{"formula": "clinoenstatite (MgSiO3)", "sg": "P21/c", "xc": "r²SCAN", "remark": "doubtful", "hole conductivity effective mass (directional harmonic mean) [mₑ]": 6.159}